Simulation summary

[PBE] SnGe₂N₄ in P2₁/m: computed largest spacing between adjacent energy levels near the Fermi level = 1.196 eV, computed energy gap between occupied and unoccupied states = 1.196 eV
[PBE] Zn₂SnSiO₆ in R3: atomic volume = 11 A^3/atom
[r²SCAN] O3-type NaCrS₂ (112̄0) surface, 5.3 Å thick: specific surface energy = 1.1 J/m^2
[PBEsol] Ca₂Cu₆P₅ in Fmmm, hafnium incorporated on the calcium sublattice, 1/4 substitution (remark: doubtful: it relaxed to a cell whose proportions differ from the given one's by over 8%): electronic density of states near the Fermi level (within about 0.4 eV) = 0.242 states/eV per atom
[r2SCAN+D3(BJ)] HfPtSe₂Te₂ in P3m1, bismuth incorporated on the tellurium sublattice (next to 3 Pt), 1/8 substitution: a = 3.884 Å, unit-cell edge length c = 11.82 Å, average nearest-neighbor distance at the 3-coordinate dopant site = 2.723 Å, atomic volume change ΔΩ/Ω0 = -1.397 %
[r²SCAN] Fe₂CoMn (110) surface in P4/mmm, 3.9 Å thick: electron work function = 5.0 eV
[SevenNet-0 (machine-learned potential)] Ba₂TiRuO₆ in P4/mmm, bismuth incorporated on the titanium sublattice, 1/4 substitution: substitutional energy = 7.0 eV
[PBE] TiMg in Pm-3m, (110) surface, 11.8 Å film: electronic density of states near the Fermi level (within about 0.2 eV) = 1.484 states/eV per atom
[PBE] cubic Cs₂ZrI₆ (111) surface, 20.0 Å thick: computed VBM–CBM gap = 1.7 eV
[r2SCAN+SOC] Ti₆GaAl₅ (001) surface in C2/m, 11.8 Å thick (remark: doubtful: it includes the strain energy of another functional's geometry): specific surface energy = 1.8 J/m^2
[AM05] ScTiN2 in Pmmn, (010) surface, 6.6 Å film: electronic density of states near the Fermi level (within about 0.2 eV) = 0.318 states/eV per atom
[MACE-MPA-0 (machine-learned potential)] Hf₂ZrCN₂ (001) surface in I4/mmm, 6.9 Å thick: specific surface energy = 1.4 J/m^2
[PBEsol] Mg₂SnSiN₄ (100) surface in I4̄, 4.7 Å thick: electron affinity = 3.6 eV
[HSE06@PBE] Al₃InP₂O₁₀ in P1: computed VBM–CBM gap = 4.8 eV
[PBE] HfO₂ (100) surface in P4₂/nmc, 3.5 Å thick: E_vac − E_VBM = 6.3 eV
[PBE] InAlN₂ in P3m1, neutral nitrogen vacancy (site 4 of 6), cell size N_atoms = 36: average outward breathing displacement of the defect's nearest neighbours = -0.101 Å, largest displacement of a host atom = 0.161 Å
[PBE] Al4PAs3 in Amm2, neutral Cu interstitial, 32-atom cell, from the pure elements: formation energy E_f = 1.8 eV
[LDA] Ru, (001)-cut slab, thickness of about 10 Å, with substitution of the outermost Ru by Co (remark: doubtful): electron work function = 4.9 eV
[Stillinger-Weber (force field)] Cd₁₂Se₉TeS₂ in Cm: arithmetic mean of the Voigt and Reuss shear moduli = 31.45 GPa, isotropic Young's modulus in the Voigt–Reuss–Hill (VRH) scheme = 78.95 GPa, highest zone-center phonon frequency of the computed cell = 348.3 cm⁻¹, Cd₄Se₃Te–Cd₄Se₃S mixing energy (Cm endmembers as reference) = -1.294 meV atom⁻¹, Poisson's ratio νH in the Hill approximation = 0.255, speed of sound (longitudinal, polycrystalline) = 4.121 km/s
[r²SCAN] NaLiMgC2O6 in R3 (remark: doubtful: it includes the strain energy of another functional's geometry): enthalpy of formation = -2.1 eV atom⁻¹
[PBE0@PBE] PbCdSSe (112̄0) surface in R3m, 6.3 Å thick: computed VBM–CBM gap = 3.1 eV
[PBEsol] Pd₂LiBi in P4/mmm: lowest optical-branch frequency at the BZ center (negative for an imaginary mode) = 89.46 cm⁻¹
[LAK] WMo₃C₄ in Pmm2, neutral molybdenum vacancy (site 1 of 2), cell size N_atoms = 32: electronic density of states near the Fermi level (within about 0.4 eV) = 0.274 states/eV per atom
[HSE03] TiNbCN in R3m, manganese incorporated on the titanium sublattice, 1/7 substitution: total magnetic moment per cell = 4.075 Bohr magnetons, largest single-site spin moment (m_max) = 3.276 Bohr magnetons
[PBEsol] Y2Al3As2, (001) film, about 14 Å thick (on the ordered crystal's own axes), with P for the outermost As: average nearest-neighbor distance ⟨dNN⟩ = 2.659 Å, thickness between the outermost atoms = 11.88 Å, distance from a substituted site to the nearest host atom in the film = 2.494 Å
[PBE] HfCoNiSi2 in I-4m2: electronic density of states near the Fermi level (within about 0.2 eV) = 0.596 states/eV per atom, near-EF spin polarization = 2.12 %, largest single-site spin moment (m_max) = 0.503 Bohr magnetons
[PBEsol] SnGe₄SeTe₄ (112̄0) surface in R3m, 8.4 Å thick: specific surface energy = 0.3 J/m^2
[r2SCAN+rVV10] chalcopyrite MgSiAs₂: bulk modulus B0 = 67 GPa
[PBEsol] B1 RbF (001) surface, 14.0 Å thick: E_vac − E_VBM = 5.8 eV
[PBE] Ca2WSeO8 in I-4 (remark: doubtful): hole effective mass (harmonic mean over directions) = 4.596 mₑ
[Stillinger-Weber (force field)] CdHg₃S₄ in P4̄3m: atomic volume = 25 A^3/atom
[PBE] InGaAsSb (112̄0) surface in R3m, 4.4 Å thick: E_vac − E_VBM = 5.0 eV